## Sb2Se3, neutral Sb vacancy (6-fold site) in a sheet, 30-atom cell, Se-rich
r²SCAN results
remark: doubtful: it includes the strain energy of another functional's geometry
energy of formation: 1.87 eV

## Hf3 P8 Si3 (Imm2, #44), neutral P_{i}, 28-atom cell, from the pure elements
r²SCAN results
remark: doubtful: it includes the strain energy of another functional's geometry
energy of formation: 1.71 eV

## In1 N4 Y3 (R-3m, #166), neutral v_{In}, under +1.2% of biaxial strain in the (0001) plane ({111} on the underlying cubic axes), 32-atom cell, from the pure elements
r2SCAN+D3(BJ)-ATM results
remark: doubtful
energy of formation: 5.87 eV

## In3AlNP3 (Amm2), neutral In vacancy (next to 1 N), 32-atom cell, from the pure elements
r2SCAN+rVV10 results
energy of formation: 4.45 eV

## ScAlN2 (P4/mmm), neutral N vacancy (next to 4 Al and 2 Sc), 64-atom cell, from the pure elements
DFT-LDA results
remark: doubtful: it includes the strain energy of another functional's geometry
energy of formation: 3.98 eV

## Ge3 Si2 Sn1 (Cm, #8), neutral Ge_{Si} (site 3 of 4), 36-atom cell, from the pure elements
GGA-PBEsol results
energy of formation: -0.03 eV

## manganese diboride (P6/mmm, #191), neutral v_{Mn}, 24-atom cell, B-rich
revTPSS results
remark: doubtful: it includes the strain energy of another functional's geometry
energy of formation: 0.67 eV

## Cu5 Na3 O4 (Cm, #8), neutral Cu_{Na} (10-fold site), 24-atom cell, from the pure elements
PBE+D3 results
energy of formation: 1.95 eV

## Ge7 Si2 Sn1 (Cm, #8), neutral v_{Sn}, 40-atom cell, from the pure elements
r²SCAN results
energy of formation: 2.21 eV

## Ba2 O6 Sr1 W1 (R-3, #148), neutral v_{Ba}, 30-atom cell, from the pure elements
r²SCAN results
energy of formation: 9.09 eV

## N4 Ta3 W1 (P-6m2, #187), neutral v_{Ta} (site 1 of 2), 32-atom cell, from the pure elements
PET-MAD-S 1.6 (machine-learned potential) results
energy of formation: 0.68 eV

## Co6 In1 N2 Sc1 (P4/mmm, #123), neutral v_{Sc}, 40-atom cell, from the pure elements
GGA-PBEsol results
energy of formation: 3.35 eV

## trigonal Te (P3121), neutral Te vacancy, 27-atom cell, from the pure elements
LAK results
remark: doubtful: it includes the strain energy of another functional's geometry
energy of formation: 0.09 eV
observed: Te (P3121): vacancy formation energy 0.8 eV (single crystal, approximate, from quenched-in acceptor concentration attributed to vacancies, quenching)

## Hf2 N4 Nb1 Ta1 (P3m1, #156), neutral v_{N} (next to 3 Hf and 3 Ta), 32-atom cell, from the pure elements
PET-OMat-S (machine-learned potential) results
energy of formation: 2.89 eV

## C2 Hf1 Zr1 (P4/mmm, #123), neutral v_{C} (next to 4 Hf and 2 Zr), 32-atom cell, from the pure elements
r²SCAN results
energy of formation: 1.63 eV

## Ag1 Ti1 (P4/nmm, #129), neutral v_{Ag}, 32-atom cell, Ag-rich
DFT-LDA results
energy of formation: 1.38 eV